Formula & System & Functional & Remark & Result \\
\hline
reaction of [BF(OH)$_3$]⁻ with HF in water to give [BF$_2$(OH)$_2$]⁻ and H$_2$O & non-ionized species at 1 mol·L⁻¹ in pure water, solvent not modeled explicitly & LC-ωPBE-D3(BJ)/SMD//B3LYP-D4 & ωB97M-V favors borates' fluorination far too much, to judge by measurements; the continuum hydrates HF too weakly & ΔG of reaction (25 °C) -54.5 kJ/mol \\
the aqueous reaction HCl + [In(OH)3(NH2)]⁻ → NH3 + [InCl(OH)3]⁻ & undissociated molecules at 1 mol/L in pure water, no explicit solvent & LC-ωPBE-D3(BJ)/SMD//B3LYP-D4 & checked against only a few measurements & ΔG of reaction (25 °C) -143.0 kJ/mol \\
formation of H$_2$O and GeH(OH)$_2$(GeH$_3$) from H$_2$O$_2$ and GeH$_2$(OH)(GeH$_3$) in aqueous solution & non-ionized species at 1 mol·L⁻¹ in pure water, solvent not modeled explicitly & DLPNO-CCSD(T)/CBS//B3LYP-D4 plus ωB97M-V/SMD solvation & checked against only a few measurements & ΔG of reaction (25 °C) -388.4 kJ/mol \\
formation of Si(NH$_2$)(NHSiH$_3$)$_2$(OP(O)(OH)$_2$) and NH$_3$ from Si(NH$_2$)$_2$(NHSiH$_3$)$_2$ and H$_3$PO$_4$ in water & non-ionized species at 1 mol·L⁻¹ in pure water, solvent not modeled explicitly & ωB97M-V/SMD//B3LYP-D4 & checked against only a few measurements & ΔG of reaction (25 °C) -69.9 kJ/mol; electronic reaction energy ΔE -87.6 kJ/mol \\
aqueous-phase reaction between HF and Si(OH)$_3$(OB(OH)$_2$) producing B(OH)$_3$ and SiF(OH)$_3$ & non-ionized species at 1 mol·L⁻¹ in pure water, solvent not modeled explicitly & LC-ωPBE-D3(BJ)/SMD//B3LYP-D4 & ωB97M-V favors borates' fluorination far too much, to judge by measurements; the continuum hydrates HF too weakly & ΔG of reaction (25 °C) -43.7 kJ/mol \\
aqueous-phase reaction between HCl and Ti(OH)$_3$(OSi(OH)$_3$) producing Si(OH)$_4$ and TiCl(OH)$_3$ & non-ionized species at 1 mol·L⁻¹ in pure water, solvent not modeled explicitly & r2SCAN-D4/SMD//B3LYP-D4 & checked against only a few measurements & ΔG of reaction (25 °C) -33.5 kJ/mol \\
formation of HCl and Si(OH)$_3$(OSiH$_3$) from H$_2$O and SiCl(OH)$_2$(OSiH$_3$) in aqueous solution & non-ionized species at 1 mol·L⁻¹ in pure water, solvent not modeled explicitly & ωB97M-V/C-PCM//B3LYP-D4 & checked against only a few measurements & ΔG of reaction (25 °C) -17.3 kJ/mol \\
W(O)$_2$(OH)(OW(O)$_2$(OH)) → W(O)$_2$(OH)(OP(O)(OH)$_2$) step in water (H$_3$PO$_4$ consumed, W(O)$_2$(OH)$_2$ produced) & non-ionized species at 1 mol·L⁻¹ in pure water, solvent not modeled explicitly & DLPNO-CCSD(T)/CBS//B3LYP-D4 plus ωB97M-V/SMD solvation & checked against only a few measurements & ΔG of reaction (25 °C) 20.1 kJ/mol \\
formation of HF and Si(OH)$_3$(OOH) from H$_2$O$_2$ and SiF(OH)$_3$ in aqueous solution & non-ionized species at 1 mol·L⁻¹ in pure water, solvent not modeled explicitly & DLPNO-CCSD(T)/CBS//B3LYP-D4 plus ωB97M-V/SMD solvation & checked against only a few measurements; the continuum hydrates HF too weakly & ΔG of reaction (25 °C) 57.8 kJ/mol \\
formation of NH$_3$ and GeF(OH)$_3$ from HF and Ge(OH)$_3$(NH$_2$) in aqueous solution & non-ionized species at 1 mol·L⁻¹ in pure water, solvent not modeled explicitly & ωB97M-V/C-PCM//B3LYP-D4 & checked against only a few measurements & ΔG of reaction (25 °C) -45.4 kJ/mol \\
formation of SiH$_3$(OH) and Si(OH)$_3$(CH$_2$SiH$_3$) from H$_2$O and Si(OH)$_2$(OSiH$_3$)(CH$_2$SiH$_3$) in aqueous solution & non-ionized species at 1 mol·L⁻¹ in pure water, solvent not modeled explicitly & LC-ωPBE-D3(BJ)/SMD//B3LYP-D4 & checked against only a few measurements & ΔG of reaction (25 °C) 9.8 kJ/mol \\
formation of GeF(OSiH$_3$)$_3$ and SiH$_4$ from HF and Ge(SiH$_3$)(OSiH$_3$)$_3$ in aqueous solution & non-ionized species at 1 mol·L⁻¹ in pure water, solvent not modeled explicitly & r2SCAN-D4/SMD//B3LYP-D4 & checked against only a few measurements; the continuum hydrates HF too weakly & ΔG of reaction (25 °C) -38.6 kJ/mol \\
the aqueous reaction H2O + H6O9Si3 (SMILES O[Si]1(O)O[Si](O)(O)O[Si](O)(O)O1) → Si(OH)3(OSi(OH)2(OSi(OH)3)) & undissociated molecules at 1 mol/L in pure water, no explicit solvent & r2SCAN-D4/SMD//B3LYP-D4 & checked against only a few measurements & ΔG of reaction (25 °C) 15.7 kJ/mol \\
aqueous reaction H3PO4 + Si(OH)3(OSi(OH)2(NHSiH3)) → SiH3(NH2) + Si(OH)2(OSi(OH)3)(OP(O)(OH)2) & non-ionized species at 1 mol·L⁻¹ in pure water, solvent not modeled explicitly & ωB97M-V/SMD//B3LYP-D4 & checked against only a few measurements & ΔG of reaction (25 °C) -38.6 kJ/mol; electronic reaction energy ΔE -49.4 kJ/mol \\
the aqueous reaction H3PO4 + Ga(OH)2(OGa(OH)2(H2O))(H2O) → P(O)(OH)2(OGa(OH)2(H2O)) + Ga(OH)3(H2O) & undissociated molecules at 1 mol/L in pure water, no explicit solvent & LC-ωPBE-D3(BJ)/SMD//B3LYP-D4 & checked against only a few measurements & ΔG of reaction (25 °C) 2.6 kJ/mol \\
transformation of SiF(OSiH$_3$)$_3$ + H$_3$PO$_4$ into SiF(OSiH$_3$)$_2$(OP(O)(OH)$_2$) + SiH$_3$(OH) with H2O as the solvent & non-ionized species at 1 mol·L⁻¹ in pure water, solvent not modeled explicitly & ωB97M-V/C-PCM//B3LYP-D4 & checked against only a few measurements & ΔG of reaction (25 °C) 20.5 kJ/mol \\
the aqueous reaction Si(OH)(NH2)2(NHSiH3) + H3PO4 → SiH3(NH2) + Si(OH)(NH2)2(OP(O)(OH)2) & undissociated molecules at 1 mol/L in pure water, no explicit solvent & r2SCAN-D4/SMD//B3LYP-D4 & checked against only a few measurements & ΔG of reaction (25 °C) -69.1 kJ/mol \\
formation of HF and Ge(OH)$_4$ from H$_2$O and GeF(OH)$_3$ in aqueous solution & non-ionized species at 1 mol·L⁻¹ in pure water, solvent not modeled explicitly & ωB97M-V/SMD//B3LYP-D4 & checked against only a few measurements; the continuum hydrates HF too weakly & ΔG of reaction (25 °C) 21.9 kJ/mol; electronic reaction energy ΔE 28.1 kJ/mol \\
the aqueous reaction Br2 + InCl2(NH2)(H2O) → NH2Br + InBrCl2(H2O) & undissociated molecules at 1 mol/L in pure water, no explicit solvent & LC-ωPBE-D3(BJ)/SMD//B3LYP-D4 & checked against only a few measurements & ΔG of reaction (25 °C) -0.3 kJ/mol \\
formation of CH$_3$COOH and SiH(GeH$_3$)(SiH$_3$)(OGeH$_3$) from CH$_3$C(O)OOH and SiH(GeH$_3$)$_2$(SiH$_3$) in aqueous solution & non-ionized species at 1 mol·L⁻¹ in pure water, solvent not modeled explicitly & ωB97M-V/SMD//B3LYP-D4 & checked against only a few measurements & ΔG of reaction (25 °C) -409.5 kJ/mol; electronic reaction energy ΔE -414.2 kJ/mol \\
the aqueous reaction HOCl + Ge(OH)2(SiH3)2 → HCl + Ge(OH)2(SiH3)(OSiH3) & undissociated molecules at 1 mol/L in pure water, no explicit solvent & PBE0-D3(BJ)/SMD//B3LYP-D4 & checked against only a few measurements & ΔG of reaction (25 °C) -351.3 kJ/mol \\
formation of GaCl$_2$(ONH$_2$)(H$_2$O) and H$_2$O from H$_2$O$_2$ and GaCl$_2$(NH$_2$)(H$_2$O) in aqueous solution & non-ionized species at 1 mol·L⁻¹ in pure water, solvent not modeled explicitly & ωB97M-V/SMD//B3LYP-D4 & checked against only a few measurements & ΔG of reaction (25 °C) -76.1 kJ/mol; electronic reaction energy ΔE -95.0 kJ/mol \\
Si(OH)$_3$(OHf(OH)$_3$) → P(O)(OH)$_2$(OHf(OH)$_3$) step in water (consuming H$_3$PO$_4$ and releasing Si(OH)$_4$) & non-ionized species at 1 mol·L⁻¹ in pure water, solvent not modeled explicitly & LC-ωPBE-D3(BJ)/SMD//B3LYP-D4 & checked against only a few measurements & ΔG of reaction (25 °C) -11.5 kJ/mol \\
the aqueous reaction H2O + [GeF6]²⁻ → HF + [GeF5(OH)]²⁻ & undissociated molecules at 1 mol/L in pure water, no explicit solvent & ωB97M-V/C-PCM//B3LYP-D4 & checked against only a few measurements; continuum solvation is poor at so high a charge & ΔG of reaction (25 °C) 57.8 kJ/mol \\